Simulation summary

YCuSi2 (space group P2_1/m, no. 11) by DFT (r2SCAN) => PDOS(EF) of yttrium 4d orbitals per eV per atom of Y 0.22, PDOS(EF) of copper 3d orbitals per eV per atom of Cu 0.047, PDOS(EF) of silicon 3p orbitals per eV per atom of Si 0.11
K3BaCe2O6 (space group C2/m, no. 12) by r²SCAN+U => atomic volume 18.5 Å³/atom
SrNi6Si4 (space group P-6m2) by DFT (r2SCAN) => unscreened free-electron (Drude) plasma energy 3.37 eV, minimum Drude plasma frequency over polarization directions 2.71 eV, energy of the lowest plasmon mode 16.84 eV, −Re(ε)/Im(ε) at a wavelength of 633 nm 0.02, absorptance averaged over the solar spectrum in the opaque limit 43 %, VLT (10 nm film) 29 %
CuPtTeO6 (space group C2/c, no. 15) by hybrid DFT (HSE06) => largest sphere-integrated Cu moment magnitude 0.80 Bohr magnetons
SrGeV2O8 (space group C2/m, no. 12) by r²SCAN shifted to the HSE06 gap => direct absorption edge (α = 1 μm⁻¹) 4.98 eV, theoretical absorption edge offset above Eg 0.36 eV, direct absorption edge (α = 10 μm⁻¹) 5.07 eV, direct-transition absorption coefficient α(589 nm) 0.00 per μm, ideal PCE at 0.5 μm absorber thickness (direct transitions only) 0.0 %
LiH2Cl (space group Amm2) by r²SCAN+rVV10 => mh* along a 4.4 m0, effective mass of holes in the c direction 7.6 m0, m*h,b 9.7 m0
C16H16NOP (space group P2_1, no. 4) by r²SCAN+rVV10 shifted to the HSE06 gap => direct absorption edge (α = 1 μm⁻¹) 3.96 eV, theoretical absorption edge offset above Eg 0.00 eV, direct absorption edge (α = 10 μm⁻¹) 3.96 eV, direct-transition absorption coefficient α(589 nm) 0.00 per μm, ideal PCE at 0.5 μm absorber thickness (direct transitions only) 0.0 %
Ba2ZrVO6 (space group I4/mmm, no. 139) by r²SCAN+U => single-crystal elastic constant C11 295 GPa, single-crystal elastic constant C12 84.7 GPa, single-crystal elastic constant C13 99.3 GPa, single-crystal elastic constant C33 343 GPa, single-crystal elastic constant C44 96.9 GPa, single-crystal elastic constant C66 105 GPa
SrY2PdO6 (space group P21/c) by DFT (r2SCAN) => single-crystal elastic constant C11 229 GPa, single-crystal elastic constant C12 105 GPa, single-crystal elastic constant C13 68.3 GPa, single-crystal elastic constant C22 278 GPa, single-crystal elastic constant C23 64.5 GPa, single-crystal elastic constant C33 138 GPa
C18H16Cl2N2O10 (space group P-1) by r²SCAN+rVV10 => mean atoms-in-molecules (AIM) charge on C 0.34 e, mean atoms-in-molecules (AIM) charge on H 0.16 e, mean atoms-in-molecules (AIM) charge on O -0.91 e, mean atoms-in-molecules (AIM) charge on N 0.39 e, mean atoms-in-molecules (AIM) charge on Cl -0.21 e
BaAg2In10 (space group Fmmm) by DFT (r2SCAN) => atomic volume 26.1 Å³/atom
La2Cu4AlGe3 (space group P-4m2, no. 115) by DFT (r2SCAN) => nearest-neighbour Cu–Ge distance 2.46 Å, nearest-neighbour Cu–Al distance 2.50 Å, nearest-neighbour La–Ge distance 3.19 Å